Calculated properties

- β-Ga$_{2}$O$_{3}$ (C2/m), In$_\text{Ga}$–O$_\text{i}$, in its lowest form at each charge: DD-r2SCAN (remark: not checked against measurements) lowest principal elastic dipole moment at charge -2 and E$_{F}$ = E$_{v}$ (positive sign: defect expands the lattice) 6.4 eV, intermediate principal value of the elastic dipole tensor (positive = expansive) for charge state -2, Fermi level at the VBM 24.4 eV, largest principal value of the elastic dipole tensor in charge state -2 with the Fermi level at the VBM (positive for lattice expansion) 27.4 eV
- corundum (Al$_{2}$O$_{3}$), Cl$_\text{O}$–Ga$_\text{Al}$, in its lowest form at each charge: HSE06 (remark: not checked against measurements) lowest principal elastic dipole moment at charge +1 and E$_{F}$ = E$_{v}$ (positive sign: defect expands the lattice) 15.1 eV, intermediate principal value of the elastic dipole tensor (positive = expansive) for charge state +1, Fermi level at the VBM 20.7 eV, largest principal value of the elastic dipole tensor in charge state +1 with the Fermi level at the VBM (positive for lattice expansion) 32.4 eV
- cubic BAs (F-43m), Ge on B's site next to a vacancy of B, in the lowest form on its migration path: r2SCAN (remark: not checked against measurements) lowest principal elastic dipole moment at charge -2 and E$_{F}$ = E$_{v}$ (positive sign: defect expands the lattice) 9.9 eV, intermediate principal value of the elastic dipole tensor (positive = expansive) for charge state -2, Fermi level at the VBM 12.6 eV, largest principal value of the elastic dipole tensor in charge state -2 with the Fermi level at the VBM (positive for lattice expansion) 13.5 eV
- rhombohedral LaAlO$_{3}$, In$_\text{i}$ center, in the lowest form on its migration path: PBEsol (remark: rough, as the host's stress is far from linear; depends on the cell's size; a rival form or path lies close; not checked against measurements) lowest principal elastic dipole moment at charge +1 and E$_{F}$ = E$_{v}$ (positive sign: defect expands the lattice) 31.3 eV, intermediate principal value of the elastic dipole tensor (positive = expansive) for charge state +1, Fermi level at the VBM 34.6 eV, largest principal value of the elastic dipole tensor in charge state +1 with the Fermi level at the VBM (positive for lattice expansion) 48.6 eV
- 4H-SiC, complex formed by Ga at the Si position and vanadium at the Si position, in its lowest form at each charge: DD-r2SCAN (remark: not checked against measurements) P$_{min}$ (q = 0), lowest principal value of the elastic dipole tensor P$_{ij}$ (P > 0 for expansion) 5.5 eV, middle principal value of the elastic dipole tensor P$_{ij}$ at q = 0 (positive = expands the crystal) 10.4 eV, elastic dipole tensor, max. principal value (q = 0, > 0 for expansion) 11.0 eV
- wurtzite AlN (P63mc), Zr on Al's site next to interstitial N, in its lowest form at each charge: HSE06 (remark: not checked against measurements) lowest principal elastic dipole moment at charge +1 and E$_{F}$ = E$_{v}$ (positive sign: defect expands the lattice) 20.3 eV, intermediate principal value of the elastic dipole tensor (positive = expansive) for charge state +1, Fermi level at the VBM 21.4 eV, largest principal value of the elastic dipole tensor in charge state +1 with the Fermi level at the VBM (positive for lattice expansion) 30.7 eV
- rutile SnO2 (P42/mnm), N on O's site next to Zn on Sn's site, in its lowest form at each charge: DD-r2SCAN (remark: the supercell may bias an open shell's anisotropy; not checked against measurements) P$_{min}$ (q = 0), lowest principal value of the elastic dipole tensor P$_{ij}$ (P > 0 for expansion) -0.6 eV, middle principal value of the elastic dipole tensor P$_{ij}$ at q = 0 (positive = expands the crystal) 5.7 eV, elastic dipole tensor, max. principal value (q = 0, > 0 for expansion) 11.9 eV
- monoclinic HfO2 (P21/c), Ca on Hf's site next to interstitial Cu, in its lowest form at each charge: DD-r2SCAN (remark: the supercell may bias an open shell's anisotropy; not checked against measurements) P$_{min}$ (q = 0), lowest principal value of the elastic dipole tensor P$_{ij}$ (P > 0 for expansion) 8.5 eV, middle principal value of the elastic dipole tensor P$_{ij}$ at q = 0 (positive = expands the crystal) 14.9 eV, elastic dipole tensor, max. principal value (q = 0, > 0 for expansion) 22.0 eV
- HfZrO$_{4}$ (Pc), N$_\text{O}$–Sc$_\text{Hf}$, an ordered alloy, in its lowest form at each charge: DD-r2SCAN (remark: the supercell may bias an open shell's anisotropy; not checked against measurements) lowest principal elastic dipole moment at charge +1 and E$_{F}$ = E$_{v}$ (positive sign: defect expands the lattice) 0.4 eV, intermediate principal value of the elastic dipole tensor (positive = expansive) for charge state +1, Fermi level at the VBM 6.5 eV, largest principal value of the elastic dipole tensor in charge state +1 with the Fermi level at the VBM (positive for lattice expansion) 12.6 eV
- zinc-blende GaP (F-43m), Rh on Ga's site, in its lowest form at each charge: HSE06 (remark: the spin is unsure; not checked against measurements) P$_{min}$ (q = 0), lowest principal value of the elastic dipole tensor P$_{ij}$ (P > 0 for expansion) -8.5 eV, middle principal value of the elastic dipole tensor P$_{ij}$ at q = 0 (positive = expands the crystal) -7.9 eV, elastic dipole tensor, max. principal value (q = 0, > 0 for expansion) 6.1 eV
- zircon (ZrSiO$_{4}$), Y$_\text{Zr}$–Y$_\text{Zr}$, in its lowest form at each charge: r2SCAN (remark: the pair may not be bound; not checked against measurements) lowest principal elastic dipole moment at charge -2 and E$_{F}$ = E$_{v}$ (positive sign: defect expands the lattice) 23.4 eV, intermediate principal value of the elastic dipole tensor (positive = expansive) for charge state -2, Fermi level at the VBM 23.5 eV, largest principal value of the elastic dipole tensor in charge state -2 with the Fermi level at the VBM (positive for lattice expansion) 27.2 eV
- monoclinic ZrO2 (P21/c), Ta on Zr's site next to a vacancy of O, in its lowest form at each charge: r2SCAN (remark: not checked against measurements) lowest principal elastic dipole moment at charge +1 and E$_{F}$ = E$_{v}$ (positive sign: defect expands the lattice) -8.4 eV, intermediate principal value of the elastic dipole tensor (positive = expansive) for charge state +1, Fermi level at the VBM -6.4 eV, largest principal value of the elastic dipole tensor in charge state +1 with the Fermi level at the VBM (positive for lattice expansion) -4.3 eV